Computed values

| compound | space group | system | observed | method | result |
|---|---|---|---|---|---|
| (110)-oriented monoclinic K6Si2O7 surface | P21/c | - | - | r2SCAN | surface energy 0.6 J/m2 |
| Lu2S3 | Fddd | no spin | - | r2SCAN | formation energy -2.3 eV/atom |
| monoclinic CoMnAs2O6 | C2/c | - | - | r²SCAN+U | calculated least direct gap 1.00 eV |
| (100)-oriented cubic Cu7Be surface | Fm-3m | - | - | r2SCAN | surface energy 1.7 J/m2 |
| SbB3O6 | C2 | - | - | GLLB-SC | calculated excess of the least direct gap over the band gap in GLLB-SC 0.45 eV |
| Sc3HgO | Pm-3m | - | - | r2SCAN | density 6.87 g/cm³; cohesive energy 4.71 eV/atom; states at Fermi level 0.44 per eV per atom |
| (110)-oriented orthorhombic Nd2Co3Al9 surface | Cmcm | spin-restricted | - | r2SCAN | work function 4.2 eV |
| (001)-oriented tetragonal La4Sb3Te surface | I4/mmm | - | - | r2SCAN | adsorption energy of whole H2 in r2SCAN -0.13 eV |
| (10-12)-oriented C40 WSi2 surface | - | - | WSi2 (I4/mmm): work function = 4.62 eV | r2SCAN | work function 4.8 eV |
| (114)-oriented tetragonal Pd4Au3In surface | I4/mmm | - | - | r2SCAN | adsorption energy of whole O2 in r2SCAN -0.48 eV |
| (10-1)-oriented α-SrSiO3 surface | C2/c | - | - | band alignment in G0W0 (on r²SCAN's bands) | ionisation energy by G0W0 at the most stable face 9.19 eV; electron affinity by G0W0 at the most stable face 1.31 eV |
| VO(PO4) | P4/n | - | - | r²SCAN+rVV10 | shear modulus 52 GPa; Young's modulus 119 GPa |
| (101)-oriented orthorhombic CsY3O5 surface | Pnma | - | - | r²SCAN+rVV10 | surface energy 0.8 J/m2 |
| (20-1)-oriented monoclinic CuHg2GaS4 surface | Cm | - | - | r2SCAN | surface energy 0.3 J/m2 |
| triclinic Li3NiMn3O8 | P-1 | - | - | r²SCAN+U | volume 9 Å³/atom |
| Tb6HgSe4 | Cmcm | - | - | r²SCAN+rVV10 | formation energy -1.6 eV/atom |
| rhombohedral Ba2F5 | R-3m | - | - | r²SCAN+rVV10 | bulk modulus 65 GPa |
| Y3GaN2 | P63/mmc | - | - | r2SCAN | shear modulus 75 GPa; Young's modulus 183 GPa |
| TiMoB2 | Amm2 | - | - | r2SCAN | calculated band gap 0.0 eV |
| (010)-oriented monoclinic Pd2Cu5 surface | C2/c | - | - | r2SCAN | work function 4.8 eV |
| Cr47Ge16 | P-4m2 | no spin | - | r2SCAN | density 8.00 g/cm³; cohesive energy 3.47 eV/atom; states at Fermi level 0.739 per eV per atom |
| orthorhombic BaPdS2 | Cmcm | - | - | r2SCAN | formation energy -1.4 eV/atom |
| rhombohedral Zn7NiHf8F48 | R-3 | - | - | PBE0 | volume 16 Å³/atom |
| trigonal Zn2Ga(BC4N4)3(CN)4 | P3m1 | - | - | r²SCAN+rVV10 | density 1.78 g/cm³; cohesive energy 5.68 eV/atom |
| rhombohedral CdAlAsTe | R3m | - | - | G0W0@r²SCAN (with r²SCAN's spin-orbit coupling added) | calculated least direct gap by G0W0 with spin-orbit coupling 1.20 eV; calculated excess of the least direct gap over the band gap by G0W0 with spin-orbit coupling 0.00 eV |
| orthorhombic Ge3Se4 | P212121 | - | - | HSE06 | calculated least direct gap 1.20 eV; calculated band gap with spin-orbit coupling 1.03 eV |
| Ag2ZnGeTe4 | I-4 | - | - | r²SCAN+rVV10 | bulk modulus 49 GPa |
| rhombohedral YZrN2 | R-3m | neutral nitrogen vacancy | - | r2SCAN | change of the net moment by a vacancy 0.00 μB |
| orthorhombic Ba3Sr4O7 | Immm | - | - | a fit to the RPA's screening (on r²SCAN's bands) | inverse range of the screening 1.35 Å⁻¹ |
| (110)-oriented NaInGe2O6 pyroxene surface | - | - | - | r2SCAN | ionization energy 7.6 eV |
| (110)-oriented monoclinic VNi4Ge surface | C2/m | - | - | r2SCAN | work function 4.8 eV |
| tetragonal MgBeSi2As4 | I-4 | - | - | r²SCAN+rVV10 | formation energy -0.3 eV/atom |